First-principles data

MgCdTe2 (P-4m2) / HSE / calculated minimum direct energy gap: 2.302 eV
ordered Hg₀.₃₇₅Mg₀.₆₂₅S₀.₆₂₅Se₀.₃₇₅ (P3m1) / PET-MAD-S 1.6 (machine-learned potential) / second-order elastic constant C44: 15.49 GPa / Poisson's ratio (Voigt–Reuss–Hill average): 0.354 / polycrystalline longitudinal sound velocity: 4.045 km/s / isotropic aggregate VS: 1.921 km/s / Debye characteristic temperature from elastic data: 219.2 K
AuCu₄ (I4/m) / AM05 / mean atomic volume: 12.5 Å^3/atom
Ta2PtPd (Cmmm) / HSEsol / mean atomic volume: 15.7 Å^3/atom
Rb2K2SeS (Pmn21), +1% biaxial strain in the (010) plane, other dimensions held / CAM-B3LYP / calculated minimum direct energy gap: 5.636 eV
GeSiO₃ (R-3) / PET-OMat-S (machine-learned potential) / mean atomic volume: 13.9 Å^3/atom
ordered TiAuIn₁.₅Ga₀.₅ (Fmmm) / GGA-PBEsol / mean atomic volume: 18.0 Å^3/atom
MgBi₂ (I4₁22) / r²SCAN / electron band mass: 0.07 mₑ
AlN (F-43m), ε_[111] = -1%, uniaxial / MACE-MPA-0 (machine-learned potential) / total energy per atom referenced to zero strain: 1.325 meV/atom / σ (uniaxial, tension positive): -3.993 GPa
VRuPtPd (Pmmm), keeping the TaRuPtPd lattice / GGA-PBEsol (remark: without LO-TO splitting) / top zone-centre optical mode: 197 cm-1
Nb₅In₃ (Cmmm) / HSE / mean atomic volume: 18.9 Å^3/atom
MgYIr₂Ga₂ (P-3m1) / WC / mean density of states in a window of roughly ±0.2 eV centred on EF: 0.299 states/eV per atom